sinoite (disilicon dinitride oxide), complex of O on the N site and N-site C (O_N–C_N), charge +1, C1 symmetry, atom: the defect's C, with 3 Si as neighbours by r2SCAN => on-site IFC along the stiffest principal axis (rest of the lattice fixed) 39.6 eV/Å², middle eigenvalue of the on-site force-constant matrix with all other atoms held fixed 33.8 eV/Å², self-force constant along the softest principal axis with the rest of the lattice frozen 8.47 eV/Å²
beta-Si3N4 (P63/m), C on Si's site next to C on Si's site, charge -2, Cs symmetry, atom: one of the defect's two C, with 3 N and 1 C as neighbours by r2SCAN (remark: further local modes may be missing) => on-site IFC along the stiffest principal axis (rest of the lattice fixed) 43.3 eV/Å², middle eigenvalue of the on-site force-constant matrix with all other atoms held fixed 32.8 eV/Å², self-force constant along the softest principal axis with the rest of the lattice frozen 27.3 eV/Å²
diamond cubic silicon (Fd-3m), complex of a substitutional Sb atom and a substitutional C atom (Sb_Si–C_Si), charge -1, Cs but nearly C3v symmetry, atom: the defect's C, with 3 Si as neighbours by r2SCAN => on-site IFC along the stiffest principal axis (rest of the lattice fixed) 22.0 eV/Å², middle eigenvalue of the on-site force-constant matrix with all other atoms held fixed 20.6 eV/Å², self-force constant along the softest principal axis with the rest of the lattice frozen 2.93 eV/Å²
m-hafnium oxide, complex of O-site S and O-site C (S_O–C_O), charge +1, at a 3-fold site of O, C1 symmetry, atom: the defect's C, with 1 S, 3 Hf and 2 O as neighbours by r2SCAN => on-site IFC along the stiffest principal axis (rest of the lattice fixed) 26.0 eV/Å², middle eigenvalue of the on-site force-constant matrix with all other atoms held fixed 17.3 eV/Å², self-force constant along the softest principal axis with the rest of the lattice frozen 6.63 eV/Å²
quartz (silica) (P3221), complex of Si-site C and O-site C (C_Si–C_O), charge +2, C1 symmetry, atom: one of the defect's two C, with 2 O and 1 C as neighbours by r2SCAN => on-site IFC along the stiffest principal axis (rest of the lattice fixed) 80.7 eV/Å², middle eigenvalue of the on-site force-constant matrix with all other atoms held fixed 59.9 eV/Å², self-force constant along the softest principal axis with the rest of the lattice frozen 21.3 eV/Å²
α-Al2O3 (R-3c), C on Al's site next to Hf on Al's site, charge +2, C3 symmetry, atom: the defect's C, with 3 O as neighbours by r2SCAN => on-site IFC along the stiffest principal axis (rest of the lattice fixed) 67.4 eV/Å², middle eigenvalue of the on-site force-constant matrix with all other atoms held fixed 67.1 eV/Å², self-force constant along the softest principal axis with the rest of the lattice frozen 23.9 eV/Å²
wurtzite GaN (P63mc), Ca on Ga's site next to P on N's site, charge +1, C1 symmetry, atom: the defect's P, with 1 N, 3 Ga and 1 Ca as neighbours by r2SCAN => on-site IFC along the stiffest principal axis (rest of the lattice fixed) 28.6 eV/Å², middle eigenvalue of the on-site force-constant matrix with all other atoms held fixed 20.0 eV/Å², self-force constant along the softest principal axis with the rest of the lattice frozen 17.5 eV/Å²
4H-silicon carbide, C interstitial (C_i), 4H polytype, charge -1, Cs symmetry, atom: the defect's C, with 1 C and 3 Si as neighbours by r2SCAN => on-site IFC along the stiffest principal axis (rest of the lattice fixed) 41.0 eV/Å², middle eigenvalue of the on-site force-constant matrix with all other atoms held fixed 38.0 eV/Å², self-force constant along the softest principal axis with the rest of the lattice frozen 14.6 eV/Å²
calcium fluoride (CaF2) (Fm-3m), complex of interstitial H and F-site O (H_i–O_F), charge 0, C3v symmetry, atom: the defect's H, with 1 O and 3 Ca as neighbours by r2SCAN => on-site IFC along the stiffest principal axis (rest of the lattice fixed) 48.8 eV/Å², middle eigenvalue of the on-site force-constant matrix with all other atoms held fixed 2.30 eV/Å², self-force constant along the softest principal axis with the rest of the lattice frozen 2.28 eV/Å², H − D isotopic difference in harmonic zero-point vibrational energy (ZPVE) 92 meV
baddeleyite (zirconia), complex of interstitial H and interstitial F (H_i–F_i), charge 0, C1 symmetry, atom: the defect's F, with 3 Zr and 6 O as neighbours by r2SCAN (remark: the structure may be metastable in r2SCAN) => on-site IFC along the stiffest principal axis (rest of the lattice fixed) 15.1 eV/Å², middle eigenvalue of the on-site force-constant matrix with all other atoms held fixed 9.90 eV/Å², self-force constant along the softest principal axis with the rest of the lattice frozen 3.54 eV/Å²
B4 zinc oxide, complex of interstitial H and interstitial H (H_i–H_i), charge 0, C3v symmetry, atom: one of the defect's two H, with 1 H as neighbours by r2SCAN => on-site IFC along the stiffest principal axis (rest of the lattice fixed) 34.5 eV/Å², middle eigenvalue of the on-site force-constant matrix with all other atoms held fixed 2.73 eV/Å², self-force constant along the softest principal axis with the rest of the lattice frozen 2.64 eV/Å², H − D isotopic difference in harmonic zero-point vibrational energy (ZPVE) 72 meV
bixbyite indium oxide, In-site Li (Li_In), charge -2, C2 symmetry, atom: the defect's Li, with 6 O as neighbours by r2SCAN => on-site IFC along the stiffest principal axis (rest of the lattice fixed) 2.58 eV/Å², middle eigenvalue of the on-site force-constant matrix with all other atoms held fixed 2.47 eV/Å², self-force constant along the softest principal axis with the rest of the lattice frozen 1.47 eV/Å²
HZO (HfZrO4) (Pc), complex of Hf-site Si and O-site C (Si_Hf–C_O), polar orthorhombic phase, Hf and Zr in alternate (001) planes, charge +4, at a 4-fold site of O, C1 symmetry, atom: the defect's C, with 2 O and 1 Si as neighbours by r2SCAN => on-site IFC along the stiffest principal axis (rest of the lattice fixed) 63.6 eV/Å², middle eigenvalue of the on-site force-constant matrix with all other atoms held fixed 59.3 eV/Å², self-force constant along the softest principal axis with the rest of the lattice frozen 15.8 eV/Å²
cubic Y2O3 (Ia-3), Al on Y's site next to Zr on Y's site, charge -1, C1 symmetry, atom: the defect's Al, with 3 O and 2 Y as neighbours by r2SCAN (remark: the structure may be metastable in r2SCAN) => on-site IFC along the stiffest principal axis (rest of the lattice fixed) 19.3 eV/Å², middle eigenvalue of the on-site force-constant matrix with all other atoms held fixed 18.9 eV/Å², self-force constant along the softest principal axis with the rest of the lattice frozen 11.8 eV/Å²
zinc-blende gallium arsenide (F-43m), complex of a Ga vacancy and Ga-site B (V_Ga–B_Ga), charge -3, Cs symmetry, atom: the defect's B, with 4 As as neighbours by r2SCAN => on-site IFC along the stiffest principal axis (rest of the lattice fixed) 10.5 eV/Å², middle eigenvalue of the on-site force-constant matrix with all other atoms held fixed 8.31 eV/Å², self-force constant along the softest principal axis with the rest of the lattice frozen 7.70 eV/Å²
magnesium oxide (MgO) (Fm-3m), complex of interstitial H and Mg-site B (H_i–B_Mg), charge 0, C3v symmetry, atom: the defect's H, with 1 B as neighbours by r2SCAN => on-site IFC along the stiffest principal axis (rest of the lattice fixed) 32.1 eV/Å², middle eigenvalue of the on-site force-constant matrix with all other atoms held fixed 5.16 eV/Å², self-force constant along the softest principal axis with the rest of the lattice frozen 5.15 eV/Å², H − D isotopic difference in harmonic zero-point vibrational energy (ZPVE) 94 meV